Simulation summary

Calculations on spinel Ni2GeO4 (biaxial ε∥ = +2%, (001) plane) with PBEsol+SOC yield a maximum spin magnetic moment on a single atom of 1.546 Bohr magnetons and a magnitude of the largest atomic orbital magnetic moment of 0.153 Bohr magnetons. When unstrained Ni2GeO4 (cubic, Fd-3m) is measured, the ordered moment is 2.2 μB (for Ni, 4.2 K).

Calculations on K2NiF2Br2 (C2/m) with r²SCAN+rVV10 yield a maximum spin magnetic moment on a single atom of 1.628 Bohr magnetons.